Ta<sub>4</sub>S<sub>3</sub>Se<sub>5</sub> (Pm, #6)
functional: PBE+D3(BJ)
length of lattice vector a: 5.851 Å
cell parameter along the b axis: 3.376 Å
c-axis length: 12.52 Å
calculated density: 8.155 g cm⁻³
average distance from each atom to its closest neighbor: 2.516 Å
lattice parameter β (conventional cell): 90.51 °

Fe<sub>12</sub>As<sub>3</sub>P<sub>4</sub> (P-6, #174)
functional: DFT-PBE
V/N: 11.6 Å3/atom